Simulation summary

RPBE ΔSCF on r²SCAN+rVV10 geometries run on adsorbate-free W (110) facet, surface W atom (bonded to H and 10 W, and to Si of the adsorbate; level with the adsorbate-free surface's top heavy atom; one of 2 alike) beside intact adsorbed SiH2I2, coverage 0.88 × 10¹⁴ cm⁻² (remark: its lab check passed, but had no case like this; at best metastable, as a reacted form is lower) finished: W 4f7/2 binding energy (referenced to the Fermi level, calibrated to one measured line) = 31.07 eV, W 4f7/2 core-level shift with respect to the substrate line = -0.32 eV